{"compound": "Ba2CaGa2As4", "space_group": "C2/m", "system": "at 600 K", "method": "r2SCAN+rVV10", "a-axis κ_ph within one 100 nm crystallite [W/(m K)]": 0.67, "intragranular κ_lat along the b axis (grain size 100 nm) [W/(m K)]": 1.3, "intragrain lattice thermal conductivity along c for a grain size of 100 nm [W/(m K)]": 0.60}
{"compound": "monoclinic MoCsP2O7", "space_group": "P21/c", "method": "DFT-HSE06", "high-frequency dielectric constant": 2.81, "index of refraction": 1.68, "Δn": 0.020, "reflectance R (hν < E_g)": 0.064, "high-frequency polarizability α_∞ [Å³ per formula unit]": 15.0}